Task: estimate the DFT-PBEsol result for a Bi dopant on a Cd site in ordered Zn0.5Cd0.5Te [P-4m2, tetragonal] (doped with 12.5% bismuth) (remark: doubtful).
Answer: net spin moment of the cell 0.247 μB and largest spin moment on one atom 0.062 μB

Task: estimate the hybrid DFT (HSE06) result for GaIn3Sb3N [Pm, monoclinic].
Answer: calculated band gap 0.00 eV

Q: What does DFT-PBEsol give for hafnium vanadium nitride (Hf2VN3) [P-3m1, trigonal]?
A: The density of states within about 0.4 eV of the Fermi level is 0.498 states/eV per atom.

Task: estimate the AM05 result for sodium lithium titanium oxide (NaLiTi4O8) [F-43m, cubic].
Answer: volume 11.0 Å³ per atom